| Crystal | Space group | Method | Result |
|---|---|---|---|
| titanium hafnium copper germanide TiHfCu2Ge4 | No. 99 | PET-OMat-S (machine-learned potential) | bulk modulus B 112 GPa |
| 2H-tungsten diselenide | - | r2SCAN+D3(BJ) | frequency of the lowest Γ-point optical mode (negative values denote imaginary frequencies) 22.42 cm^-1 |